Simulation summary

At the optPBE-vdW level, MnCo4Al5 (P4/mmm) shows a computed band-gap energy of 0.00 eV.
According to DFT (r2SCAN), Co substituting for Ni in Pd3Ni3In14 (R3m) (1 in 6) has an energy of substitution of 0.82 eV.
At the DFT (r2SCAN) level, the (10$\bar{1}$0) face of AuIn$_2$Sn$_2$Sb (R$\bar{3}$m, No. 166) (9.2 Å film) shows a N(E) within ~0.2 eV of E$_F$ of 0.378 states/eV per atom.
At the hybrid DFT (HSE06) level, Ru substituting for Co in La3CoBi (R-3m) (1 in 7) shows an energy of substitution of -1.05 eV.